DFT results

vdW-DF3-opt1 run on Pd3Ag4 (Immm, no. 71) (remark: doubtful: it includes the strain energy of another functional's geometry) finished: formation enthalpy = -0.05 eV per atom
DFT (r2SCAN) run on Ga6Al2N5P3 (Cm), Sn substituting for P (site 3 of 3), 1 in 6 finished: substitution energy = 3.70 eV
B1WC run on open-framework Si (Si24), substitutional iron (Fe_Si) (site 1 of 3), 1 out of 36 finished: calculated max. energy gap near EF = 0.923 eV, calculated energy separation between the highest filled and lowest empty states = 0.923 eV; vs observed: undoped Si (orthorhombic o-Si24 (CAS zeolite type), Cmcm): band gap 1.3 eV (quasidirect, approximate)
DFT (r2SCAN) run on Ga2AlAsSb2 (Pm, no. 6), silicon at the gallium position (Si_Ga) (site 3 of 4), 1 out of 8 (remark: doubtful) finished: substitution energy = 1.46 eV
r2SCAN+SOC run on Hf2Ta2C3N (Pmmm, no. 47), neutral nitrogen antisite on the carbon site (N_C) (next to 2 Hf and 4 Ta), vs. pure elements, 32 atoms/cell (remark: doubtful: it includes the strain energy of another functional's geometry) finished: ΔEf = -0.59 eV
DFT (PBEsol) run on Pt2Ni8Ga (C2/m, no. 12), (1 1 0) facet, d_slab = 6.9 Å finished: net magnetization = 0.42 μ_B/atom
DFT (PBEsol) run on NiAlNO (P4/nmm, no. 129) finished: calculated Eg = 0.00 eV
WC run on ZrPtGe (Pnma, no. 62) (remark: doubtful: it includes the strain energy of another functional's geometry) finished: formation enthalpy = -1.04 eV per atom
SCAN+rVV10 run on In2Ga3Al3Sb8 (P1), neutral In vacancy (site 1 of 2), 32-atom cell, from the pure elements (remark: doubtful: it includes the strain energy of another functional's geometry) finished: ΔEf = 2.45 eV
DFT (PBEsol) run on B3NPAs (Cm, no. 8), neutral nitrogen antisite on the arsenic site (N_As), vs. pure elements, 24 atoms/cell (remark: doubtful: this method may have relaxed the cell to another structure than the given one) finished: ΔEf = -0.68 eV
hybrid DFT (HSE06) run on Ti2VTa2C5 (Cm, no. 8) finished: electronic density of states near the Fermi level (within about 0.4 eV) = 0.254 states/eV per atom
DFT (PBEsol) run on MgYPd (Pnma, no. 62), (0 0 1) facet, d_slab = 12.8 Å finished: work function φ = 3.15 eV